Computed values

## Zn(0001)–N-terminated Ta₂N(0001) (ε-Fe2N type) interface
r2SCAN+rVV10 results
angle of contact: 36 deg

## Cu(111)–W₂C(101) (ζ-Fe2N type) interface
r2SCAN+rVV10 results
angle of contact: 28 deg

## In(101)–CdF₂(110) (fluorite type) interface
r2SCAN+rVV10 results
remark: this method failed a lab check: a work of adhesion's change between two substrates
angle of contact: 53 deg

## Cr(110)–C-terminated Ti₃AlC(001) (antiperovskite type) interface
r2SCAN+rVV10 results
angle of contact: 71 deg

## TiN(001)–Zr-terminated SrZrO₃(010) (orthorhombic perovskite type) interface
r2SCAN+rVV10 results
remark: this method failed a lab check: a work of adhesion's change between two substrates
angle of contact: 59 deg

## NiAl(110)–W₂C(101) (ζ-Fe2N type) interface
r2SCAN+rVV10 results
angle of contact: 35 deg

## Ti(0001)–TiSi(001) (FeB type) interface
r2SCAN+rVV10 results
remark: this method failed its lab check
angle of contact: 46 deg

## Au(001) on Si-ended Mo5Si3(110) (W5Si3 structure)
r2SCAN+rVV10 results
angle of contact: 40 deg